Crystal & Symmetry & System & Method & Average displacement of first-nearest-neighbor atoms away from the defect site [angstrom] & Largest host-atom relaxation distance [angstrom] \\
\hline
CHfN2Zr2 & Immm & neutral carbon-site vacancy (V_{C}), 30-atom host supercell & PBE & 0.088 & 0.095 \\